Computed values

Q: What does LDA give for the (100) face of VO2 (vanadium dioxide) in I4/m, no. 87 (15.0 Å film)?
A: The net magnetization is 0.33 μB/atom.

Task: estimate the r2SCAN result for a (010)-oriented film of Ta3Mo2Rh (about 13 Å thick ({110} on the underlying cubic axes), with Cr for the outermost Mo).
Answer: net magnetization 0.30 μB/atom

Q: What does HISS give for a (110)-oriented film of Co2PtAl3 (about 8 Å thick (on the ordered crystal's own axes))?
A: The net magnetization is 0.45 μB/atom.

Task: estimate the BEEF-vdW result for Fe2Ni in Pnma, no. 62.
Answer: net magnetization 1.96 μB/atom

Q: What does PBEsol+SOC give for GdBiO3 in Cm?
A: The net magnetization is 1.39 μB/atom.

Task: estimate the LDA result for a (111)-oriented film of Ti6In2N (about 10 Å thick (on the ordered crystal's own axes), with Fe for the outermost In).
Answer: net magnetization 0.10 μB/atom

Q: What does HSE06 give for the (10-10) face of Rh5Co in P-3m1, no. 164 (6.9 Å film)?
A: The net magnetization is 1.48 μB/atom.

Q: What does r2SCAN give for LuMnRuSi2 in I-4m2, no. 119?
A: The net magnetization is 0.56 μB/atom.